Simulation summary

- MoRe2S5Te (P3m1, No. 156): r2SCAN+D3(BJ) DOS near EF (about ±0.2 eV) 0.417 states/eV per atom, spin polarization around the Fermi energy 20.74 %, max. atomic spin moment ms 0.739 μB
- AuSr2 (Pnnm, No. 58): r²SCAN DOS near EF (about ±0.2 eV) 0.590 states/eV per atom
- IrCoGe2 (Pmn21, No. 31), uniaxial [010] strain of +2%: r2SCAN+SOC DOS near EF (about ±0.2 eV) 0.689 states/eV per atom
- CdPtW (P4/nmm, No. 129), (001) in-plane biaxial strain of +3%, no out-of-plane cell relaxation: WC DOS near EF (about ±0.2 eV) 0.539 states/eV per atom
- NbS (I41md): HSE03 DOS near EF (about ±0.2 eV) 0.499 states/eV per atom, ⟨vF⟩ 4.915 10⁵ m/s
- Nb4TiTaSi4 (P4/m, No. 83), ε_biax = +1% in the (001) plane: rVV10 DOS near EF (about ±0.2 eV) 0.571 states/eV per atom
- hcp Ag (P63/mmc), +0.75% shear strain between [11-20] and [0001]: LDA DOS near EF (about ±0.2 eV) 0.275 states/eV per atom, ⟨vF⟩ 13.50 10⁵ m/s, elastic strain energy 0.004 meV/atom, tangential stress 0.125 GPa
- Co2NiSiGe (P-6m2, No. 187), at 3 GPa: HSE DOS near EF (about ±0.2 eV) 0.399 states/eV per atom
- In3BN2P2 (P-4m2, No. 115): OFR2 DOS near EF (about ±0.2 eV) 0.113 states/eV per atom
- VNb3CN2 (Immm, No. 71): vdW-DF2 DOS near EF (about ±0.2 eV) 0.606 states/eV per atom
- SnGe3 (R-3m), +3% uniaxial strain along [11-20], other dimensions held: r2SCAN+SOC DOS near EF (about ±0.2 eV) 0.041 states/eV per atom
- ZrAgGa2 (P4/mmm), at 1.5 GPa: r2SCAN+SOC DOS near EF (about ±0.2 eV) 0.329 states/eV per atom, ⟨vF⟩ 6.806 10⁵ m/s
- SnNi2Y2 (Immm, No. 71): r²SCAN DOS near EF (about ±0.2 eV) 0.647 states/eV per atom
- L12 Pd3Ti (Pm-3m, No. 221): PBEsol+SOC DOS near EF (about ±0.2 eV) 0.612 states/eV per atom
- NaCl-type CrC, ε_biax = -1.6% in the (110) plane: LDA DOS near EF (about ±0.2 eV) 1.012 states/eV per atom, ⟨vF⟩ 3.229 10⁵ m/s, max. atomic spin moment ms 0.000 μB, elastic strain energy 8.362 meV/atom, average in-plane stress (σxx + σyy)/2 (tensile > 0) -10.30 GPa
- Hf4AsC2S (P-6m2, No. 187), lattice parameters set to Hf4AuC2S values: HSE DOS near EF (about ±0.2 eV) 0.222 states/eV per atom
- In2Al2N3P (P3m1): GGA-PBEsol DOS near EF (about ±0.2 eV) 0.208 states/eV per atom
- InTa4GeN2 (P-6m2, No. 187): MS-B86bl DOS near EF (about ±0.2 eV) 0.411 states/eV per atom
- CrCoGe (P63/mmc): GGA-PBEsol DOS near EF (about ±0.2 eV) 1.052 states/eV per atom, spin polarization around the Fermi energy 26.75 %, max. atomic spin moment ms 1.614 μB
- InTi2C MAX phase, ε_biax = +1.2% in the (10-10) plane: GGA-PBEsol DOS near EF (about ±0.2 eV) 0.311 states/eV per atom, elastic strain energy 4.026 meV/atom, average in-plane stress (σxx + σyy)/2 (tensile > 0) 3.592 GPa
- VO (P4/nmm, No. 129), [100]–[001] shear strain: +2.25%: HSEsol DOS near EF (about ±0.2 eV) 0.413 states/eV per atom, ⟨vF⟩ 4.209 10⁵ m/s, elastic strain energy -6.052 meV/atom, tangential stress -6.840 GPa
- PtV2S4Se2 (C2/m): rVV10 DOS near EF (about ±0.2 eV) 0.237 states/eV per atom, Hill-averaged shear modulus GH 21.38 GPa, polycrystalline Young's modulus (Hill) 55.47 GPa, Poisson's ratio (Hill) 0.298
- Ti2Si (P-62m, No. 189): WC DOS near EF (about ±0.2 eV) 0.582 states/eV per atom
- CaPtLi2 (P4/mmm), on the lattice of CaPtAu2: WC DOS near EF (about ±0.2 eV) 0.342 states/eV per atom